Gd3In in Pm-3m was studied in DFT-r2SCAN, where its calculated E_g equals 0.00 eV.

CsErZnTe3 in Cmcm was studied in DFT-HSE06 (remark: 4f levels left out), where its calculated E_g equals 2.16 eV. Experimentally, it has a band gap of 2.12 eV (orthorhombic, approximate).

Cu4TiTe4 in I-42m was studied in r2SCAN+rVV10, where its calculated E_g equals 1.04 eV.

NdOSe in Cmce was studied in DFT-HSE06 (remark: 4f levels left out), where its calculated E_g equals 1.22 eV.

GeSiO4 in I-4 was studied in DFT-HSE06, where its calculated E_g equals 6.79 eV.

Within r2SCAN+rVV10, Ba3MgSb2O9 in P63/mmc is found to have a calculated E_g of 3.85 eV.

Within DFT-r2SCAN, TaSbO4 in Pnna is found to have a calculated E_g of 3.39 eV. Experiment gives TaSbO4 (phase not stated) a band gap of 3.7 eV (powder).

BaSnO2 in P21/c was studied in DD-r2SCANH with spin-orbit coupling, where its calculated E_g equals 2.81 eV.

Ag16Cd8PdSi7O32 in P1 was studied in DFT-HSE06, where its calculated E_g equals 1.25 eV.

Within r2SCAN+rVV10, Ag2BeSiS4 in I-4 is found to have a calculated E_g of 2.70 eV.

Within DFT-HSE06, Ag2CdGeTe2Se2 in C2 is found to have a calculated E_g of 0.96 eV.

Within an optimally tuned hybrid with spin-orbit coupling, Cd2TeSe in I-42d is found to have a calculated E_g of 1.70 eV.

Within DFT-HSE06, Hf7WO16 in P1 is found to have a calculated E_g of 2.96 eV.

YCu4Al2 in I4/mmm was studied in DFT-r2SCAN, where its calculated E_g equals 0.00 eV.

Within DFT-HSE06, Tb3GaS2 in I4/mmm (nonmagnetic calculation) (remark: 4f levels left out) is found to have a calculated E_g of 0.00 eV.

Within DFT-r2SCAN, NiRuGa2 in P4/mmm is found to have a calculated E_g of 0.00 eV.

Within DFT-r2SCAN, La3Tl in Pm-3m is found to have a calculated E_g of 0.00 eV. Experimentally, it has a band gap of 0 eV (L1_2, AuCu3 type, a metal, no gap).

Within DFT-HSE06, Mn(IO3)2 in P21 is found to have a calculated E_g of 3.80 eV.

Within DD-r2SCANH, K5P3O10 in C2/c is found to have a calculated E_g of 9.16 eV.

Ca5Al2Sb6 in Pbam was studied in G0W0 with spin-orbit coupling, where its calculated E_g equals 0.77 eV. In the lab, it shows an optical gap of 0.65 eV (Ca5Ga2As6 type, optical absorption).

Y2TiO5 in Cmc2_1 was studied in DFT-HSE06, where its calculated E_g equals 5.09 eV.

Within DFT-HSE06, barium ditelluride in I4/mcm is found to have a calculated E_g of 1.12 eV.

Ag16CuHg7Si8O32 in P2 was studied in DFT-HSE06, where its calculated E_g equals 1.61 eV.

Bi8Ge5O20(CO4) in I-4 was studied in r2SCANh, where its calculated E_g equals 4.54 eV.